At the DFT (r2SCAN) level, ZnHgS2 in I-42d, No. 122 shows a mean electron mass of 0.11 electron masses. At the DFT (PBEsol) level, Cd2Be2S3Se in R3m, No. 160 shows a mean electron mass of 0.21 electron masses. According to DFT (r2SCAN), PbYAgS2Se in Cmcm, No. 63 has a mean electron mass of 0.46 electron masses. According to r2SCAN+D3(BJ), Mg6HfO8 in Fm-3m, No. 225 has a mean electron mass of 0.38 electron masses.